Task: estimate the PET-OMAD-S (machine-learned potential) result for BePbAs2 (R3m).
Answer: mean atomic volume 23.0 Å³/atom

Q: What does LDA give for a sheet of Nb3WTe6S2?
A: The WF is 5.28 eV.

Q: What does Stillinger-Weber (force field) give for Cd2Hg3Se2Te3 (Imm2, orthorhombic)?
A: The mean atomic volume is 31.4 Å³/atom.

Task: estimate the PBE result for the (111) gamma′-NbCo3 surface (6.2 Å thin film).
Answer: WF 4.87 eV

Task: estimate the PBEsol result for the (11-20) CdCuS2 surface (P3m1, trigonal) (7.6 Å thin film).
Answer: WF 5.72 eV

Task: estimate the r2SCAN result for the (11-20) HfZrCN surface (R3m, rhombohedral) (8.2 Å thin film) (remark: doubtful: it includes the strain energy of another functional's geometry).
Answer: specific surface energy 3.26 J/m2

Q: What does PBE give for the (100) In2NP surface (Pmn21, orthorhombic) (7.6 Å thin film)?
A: The valence band maximum below the vacuum level is 5.25 eV.

In the lab, CrN (phase not stated) shows an ordered moment of 2.4 μB (for Cr, 77 K).
Q: What does vdW-DF give for CrN (I4/mmm)?
A: The largest local magnetic moment (spin contribution) is 2.172 μ_B.

Task: estimate the PBEsol result for the (110) surface of YInN2 (P4/mmm) (7.1 Å film).
Answer: mean nearest-neighbour (NN) spacing 2.319 Å, slab thickness between the outermost nuclei 4.754 Å and minimum distance between any two atoms 2.281 Å

Task: estimate the PBE result for Pb substituting for In (next to 1 S and 3 Se) in a sheet of In2SSe2 (12.5% Pb) (remark: doubtful: the moment doesn't fit the electron count, so bands are partly filled on this k-mesh).
Answer: total magnetic moment per cell 0.556 μ_B and largest local magnetic moment (spin contribution) 0.066 μ_B

Q: What does r2SCAN give for the (11-20) NiAs-type CrSb surface (8.0 Å thin film) (remark: doubtful: it includes the strain energy of another functional's geometry)?
A: The specific surface energy is 1.05 J/m2.

Task: estimate the AM05 result for In2GaAl2N5 (Imm2, orthorhombic) (remark: doubtful: it includes the strain energy of another functional's geometry).
Answer: formation enthalpy -0.58 eV atom⁻¹

Task: estimate the PBE result for the (110) B2 CoFe surface (Pm-3m, cubic) (4.0 Å thin film).
Answer: net spin moment 2.30 μB/atom

Task: estimate the HSE06 result for the (11-20) In2AlSb2As surface (P3m1, trigonal) (8.9 Å thin film).
Answer: EA 3.75 eV

Q: What does PBE+D3(BJ) give for the (010) AuLiTe4 surface (P2/c, monoclinic) (13.1 Å thin film)?
A: The EA is 3.66 eV.

Task: estimate the r2SCAN result for the (110) B3 AlP surface (9.7 Å thin film).
Answer: valence band maximum below the vacuum level 5.97 eV

Q: What does PBE+D3(BJ) give for Rb2CdI3Cl (Immm, orthorhombic)?
A: The average electron effective mass is 0.43 m_e.

Q: What does revPBE give for ScVSi4 (F222, orthorhombic)?
A: The electronic density of states near the Fermi level (within about 0.2 eV) is 0.435 states/eV per atom.

In experiments on Bi2Te3 (R-3m), the hole mass is 0.21 m_e (300 K).
Q: What does LDA give for alpha-Bi2Te3?
A: The hole effective mass (harmonic mean over directions) is 0.143 m_e.

Q: What does PBEsol give for a neutral Sb-site vacancy (site 2 of 2) in ordered GaAs0.6Sb0.4 (Cm, monoclinic) (supercell size: 30 atoms)?
A: The calculated highest occupied to lowest unoccupied eigenvalue gap is 0.000 eV.

Task: estimate the PET-OMat-S (machine-learned potential) result for a neutral Ga self-interstitial in ordered GaSe0.25S0.75 (Pm, monoclinic) (relative to the pure elements, supercell of 32 atoms).
Answer: formation energy 1.38 eV

Q: What does LDA give for Al2B2P3N (P-6m2, hexagonal)?
A: The ω_max(Γ) of the simulation cell is 895.8 cm-1.

Task: estimate the WC result for a substitutional Pt impurity at the Au site (next to 4 Ag and 8 Cu) in Au2Ag3Cu3 (P4mm, tetragonal) (substituted fraction x = 1/8) (remark: doubtful: it includes the strain energy of another functional's geometry).
Answer: substitutional energy -0.27 eV

Task: estimate the HSE06@PBE result for a substitutional Se impurity at the Cl site in rock-salt KCl (Fm-3m, cubic) (substituted fraction x = 1/16).
Answer: total magnetic moment per cell 1 μ_B and largest local magnetic moment (spin contribution) 0.351 μ_B

Q: What does PW91 give for ilmenite-type AgBiO3 (remark: doubtful)?
A: The electronic density of states near the Fermi level (within about 0.4 eV) is 0.375 states/eV per atom.

Q: What does PBEsol give for ScInAlGaN4 (Imma, orthorhombic)?
A: The mean atomic volume is 10.4 Å³/atom.

Q: What does PBE give for IrRhO4 (Cmmm, orthorhombic) (remark: doubtful)?
A: The ΔH_mix relative to RhO2 (P42/mnm) and IrO2 (P42/mnm) is -20.55 meV per atom.

Q: What does PBEsol give for Mg2ZnO3 (Immm, orthorhombic)?
A: The unit-cell parameter a is 2.996 Å, the lattice parameter b is 4.229 Å, the lattice constant c is 8.970 Å, the crystal density is 4.733 g/cm3, the mean nearest-neighbour (NN) spacing is 2.103 Å and the minimum distance between any two atoms is 2.098 Å.

Task: estimate the PBEsol result for VMo3 (Cmmm, orthorhombic) (remark: without LO-TO splitting).
Answer: ω_max(Γ) 286 cm-1

Q: What does revPBE give for the (001) B33 ZrNi surface (Cmcm, orthorhombic) (12.2 Å thin film) (remark: doubtful: it includes the strain energy of another functional's geometry)?
A: The specific surface energy is 1.99 J/m2.

Q: What does LDA give for TiS3 (P21/m, monoclinic)?
A: The calculated highest occupied to lowest unoccupied eigenvalue gap is 0.143 eV.

Task: estimate the PBEsol result for the (001) Ni3Al4 surface (C2/m, monoclinic) (9.1 Å thin film).
Answer: specific surface energy 1.62 J/m2